Computed values

Q: What does DFT (r2SCAN) give for InZr2 (I4/mmm)?
A: The average DOS within approximately ±0.2 eV of the Fermi level is 0.965 states/eV per atom, the ⟨vF⟩ is 3.541 10⁵ m/s, the direction-averaged Drude plasma frequency is 4.665 eV, the intraband plasma energy for polarisation parallel to the basal plane is 4.916 eV, the c-axis unscreened plasma energy is 4.117 eV and the directionally averaged resistivity–mean free path product is 10.79 10⁻¹⁶ Ω m².

Task: estimate the MS-B86bl result for NbHfTaC3 (Imm2).
Answer: average DOS within approximately ±0.2 eV of the Fermi level 0.285 states/eV per atom

Task: estimate the OFR2 result for MnCo (P-6m2).
Answer: average DOS within approximately ±0.2 eV of the Fermi level 1.304 states/eV per atom and ⟨vF⟩ 3.152 10⁵ m/s

Task: estimate the DFT (LDA) result for C2N3Ru2W3 (P-6m2) (on the lattice of Nb2W3C2N3).
Answer: average DOS within approximately ±0.2 eV of the Fermi level 0.844 states/eV per atom

Q: What does DFT (PBEsol) give for CuW7 (C2/m)?
A: The average DOS within approximately ±0.2 eV of the Fermi level is 0.498 states/eV per atom, the Voigt–Reuss–Hill shear modulus is 122.4 GPa, the modulus of elasticity (Hill average) is 323.1 GPa, the ν_VRH is 0.320, the longitudinal acoustic velocity (polycrystalline average) is 5.021 km/s and the transverse wave speed cT in a polycrystalline solid is 2.585 km/s.

Task: estimate the PBEsol+SOC result for Bi2CdEu2 (Cmc21).
Answer: average DOS within approximately ±0.2 eV of the Fermi level 1.480 states/eV per atom, highest spin magnetic moment among all atomic sites 6.596 Bohr magnetons and highest atom-resolved orbital moment mL in absolute value 0.224 Bohr magnetons

Q: What does SCAN give for AlGa2Pt2Zn2 (R-3m) (on the lattice of MgPt2Zn2Ga2)?
A: The average DOS within approximately ±0.2 eV of the Fermi level is 0.309 states/eV per atom.

Task: estimate the BLYP result for AlTa (P4/nmm) (on the lattice of WAl).
Answer: average DOS within approximately ±0.2 eV of the Fermi level 0.745 states/eV per atom and ⟨vF⟩ 4.402 10⁵ m/s

Task: estimate the r²SCAN+SOC result for MoGa2Al (I4/mmm).
Answer: average DOS within approximately ±0.2 eV of the Fermi level 0.734 states/eV per atom and ⟨vF⟩ 3.479 10⁵ m/s

Task: estimate the vdW-DF3-opt1 result for 1T-TiS2 (P-3m1) (+2% uniaxial strain along [11-20]).
Answer: average DOS within approximately ±0.2 eV of the Fermi level 0.182 states/eV per atom, ⟨vF⟩ 2.900 10⁵ m/s, strain energy 2.916 meV per atom and uniaxial tensile stress (negative in compression) 2.568 GPa

Task: estimate the r²SCAN+SOC result for AuC2PTa4 (P-6m2).
Answer: average DOS within approximately ±0.2 eV of the Fermi level 0.356 states/eV per atom

Task: estimate the hybrid DFT (HSE06) result for InSTi2 (R3m).
Answer: average DOS within approximately ±0.2 eV of the Fermi level 0.551 states/eV per atom and ⟨vF⟩ 3.541 10⁵ m/s

Task: estimate the HSEsol result for AgCuLaSc (F-43m).
Answer: average DOS within approximately ±0.2 eV of the Fermi level 0.556 states/eV per atom

Task: estimate the DFT (r2SCAN) result for TiRu (Pnma).
Answer: average DOS within approximately ±0.2 eV of the Fermi level 0.663 states/eV per atom

Q: What does DFT (r2SCAN) give for HTa (Cccm)?
A: The average DOS within approximately ±0.2 eV of the Fermi level is 0.216 states/eV per atom, the ⟨vF⟩ is 6.935 10⁵ m/s, the direction-averaged Drude plasma frequency is 5.884 eV and the directionally averaged resistivity–mean free path product is 12.21 10⁻¹⁶ Ω m².

Q: What does OFR2 give for B2CuFe (Imm2)?
A: The average DOS within approximately ±0.2 eV of the Fermi level is 0.469 states/eV per atom and the ⟨vF⟩ is 3.639 10⁵ m/s.